According to HSE06@PBE, Cd4SeTe3 in #156 ((0001) in-plane biaxial strain of -2%) has a calculated band gap of 0.97 eV.
According to r²SCAN, GaB2Sb3 in #156 has a volume of 21.4 Å³ per atom.
According to GGA-PBE, a nanosheet of NbSn3S8 (biaxial strain ε∥ = +0.5%) has a density of states within about 0.2 eV of the Fermi level of 0.364 states/eV per atom, an energy relative to the unstrained cell of 0.434 meV/atom and a mean in-plane stress, positive in tension of 0.410 N/m.
At the GGA-PBEsol level, Ru4Sn3Si in #146 (remark: doubtful: it includes the strain energy of another functional's geometry) shows a formation energy of -0.15 eV per atom.
At the GGA-PBE level, HgZnSe2 in R3m (+2.4% biaxial strain in the (11-20) plane) shows an energy relative to the unstrained cell of 7.452 meV/atom and a mean in-plane stress, positive in tension of 1.978 GPa.
According to LDA, MgIn2GeO6 in #187 (pressurized to 4 GPa) has a calculated smallest direct gap of 0.484 eV.
At the MACE-MPA-0 (machine-learned potential) level, CuCo2BiO4 in #12 (pressurized to 10 GPa) shows a volume of 11.2 Å³ per atom.
At the AM05 level, Ni3Au3Sn2 in #166 (remark: doubtful: it includes the strain energy of another functional's geometry) shows a formation energy of 0.00 eV per atom.
According to rev-vdW-DF2, Ba2Bi2Se5 in P-3m1 has a density of 6.278 g/cm³, a mean distance to the nearest neighbour of 3.079 Å, a lattice constant a of 4.400 Å, a lattice constant c of 17.16 Å and a mean distance from the Ba site to its 6 nearest neighbours of 3.236 Å.
According to revTPSS, Ge3Si3N8 in R3 has an electron effective mass of 0.33 electron masses.
According to r²SCAN, AgGaSSe in #7 (P1 site ordering, fraction of unlike pairs = 50%) (remark: doubtful: it includes the strain energy of another functional's geometry) has an energy relative to the I212121 order of 4.522 meV/atom.
At the PBEsol0 level, InP (indium phosphide) ((001) in-plane biaxial strain of +1.5%) shows a calculated band gap of 1.75 eV. As measured, unstrained InP (F-43m) has a band gap of 1.35 eV (300 K).